A (101̄0)-oriented surface of trigonal Ta₄CoMg₆LiO₁₈ in P3, No. 143 (spin-restricted) was studied in r2SCAN+rVV10, where its surface energy γ equals 1.57 J/m^2.
A (310)-oriented surface of orthorhombic RuTiO₄ in Cmmm, No. 65 was studied in r²SCAN, where its surface energy γ equals 1.19 J/m^2.
Within r²SCAN, the (201) surface of GdYH2O2 in P-4m2 is found to have a surface energy γ of 1.02 J/m^2.
The (010) surface of BeGaAsTe in Pmn21 was studied in r2SCAN+rVV10, where its surface energy γ equals 0.49 J/m^2.
Within r2SCAN+rVV10, a (211)-oriented surface of cubic Au₃AsS₃ in P4̄3m, No. 215 (remark: perhaps lowered by a distortion) is found to have a surface energy γ of 0.46 J/m^2.
Within r2SCAN+rVV10, the (0001) surface of WB2S4 in P-3m1 is found to have a surface energy γ of 0.14 J/m^2.
Within r2SCAN+rVV10, a (211)-oriented surface of cubic AgNa₃GeTe₄ in P4̄3n, No. 218 (remark: perhaps lowered by a distortion) is found to have a surface energy γ of 0.32 J/m^2.
A (021)-oriented surface of orthorhombic TaTe₅ in Cmcm, No. 63 was studied in r2SCAN+rVV10 (remark: perhaps lowered by a distortion), where its surface energy γ equals 0.22 J/m^2.
A (0001)-oriented surface of rhombohedral Zr₅Sc₄ in R3̄m, No. 166 was studied in r²SCAN, where its surface energy γ equals 1.47 J/m^2.
Within r²SCAN, the (01-12) surface of Sc2TiN3 in P-3m1 is found to have a surface energy γ of 1.39 J/m^2.
Within r2SCAN+rVV10, a (210)-oriented surface of cubic Cu₃GeS₄ in P4̄3m, No. 215 is found to have a surface energy γ of 0.50 J/m^2.
Within r²SCAN, a (010)-oriented surface of orthorhombic scandium(III) telluride in Fddd, No. 70 is found to have a surface energy γ of 0.37 J/m^2.
Within r²SCAN, the (010) surface of GeSiB2As4O13 in P21 is found to have a surface energy γ of 0.44 J/m^2.
A (011)-oriented surface of orthorhombic IrRhCa in Cmcm, No. 63 was studied in r²SCAN, where its surface energy γ equals 1.58 J/m^2.
Within r²SCAN, a (111̄)-oriented surface of monoclinic Ti₂AgLaO₆ in Pc, No. 7 is found to have a surface energy γ of 1.17 J/m^2.
A (110)-oriented surface of tetragonal SnCo₂Zr₂Te in I4̄2d, No. 122 (spin-restricted) was studied in r2SCAN+rVV10, where its surface energy γ equals 2.04 J/m^2.